Simulation summary

formula; space group; theory; result
Ta₂NbO₆ (tantalum niobium oxide); P4₂/mnm, no. 136; PBEsol+DMFT; "maximum long-time d-shell magnetic moment in the paramagnetic phase 0.392 μB; maximum instantaneous local moment of a d shell 1.452 μB"
ordered FeCoSi₀.₅Ge₀.₅; Pmn2₁, no. 31; PBEsol+DMFT; "maximum long-time d-shell magnetic moment in the paramagnetic phase 1.753 μB; maximum instantaneous local moment of a d shell 2.278 μB; quasiparticle mass enhancement 1/Z 3.074"